Calculated properties

Crystal	System	Functional	Remark	Δz above the uppermost heavy atom of the adsorbate-free surface [Å]
dehydrated amorphous SiO2 surface exposing strained silicon atoms and bearing 1.4 free OH groups per square nanometer	C atom (bonded to N and 2 C; C-N 1.37 Å, C-C 1.39 to 1.40 Å) of intact adsorbed benzotriazole, adsorption density 0.69 nm⁻²	r2SCAN+rVV10	one small patch, and a learned potential made the glass; the surface is metastable, as it has a lower form	2.0